Calculated properties

GeO2 on Ge(001), Ge atom (bonded to 4 Ge at 2.45 to 2.50 Å; 3.2 Å from the defect's centre; 2.0 Å into the Ge from the interface) at interstitial H (charge +1; 4.1 Å into the Ge from the interface) in a stack by DFT-HSE06 (remark: one small model of the interface) => intrinsic-atomic-orbital (IAO) charge of Ge (ground state) -0.06 e